Calculated properties

## the reaction Si2Cl6* → 2 SiCl3* on Ni-terminated δ-Ni2Si(100) (axes b < a < c) precovered with 3.8 CO per nm², 1.05 nm² cell
RPBE//rev-vdW-DF2 results
remark: the layer rearranges into a higher form than its reference, and a lower one may exist; DFT didn't follow the whole path; it binds differently on the clean surface; the clean surface's value is doubtful
ETS(covered) − ETS(clean), both relative to the gas phase: 2.20 eV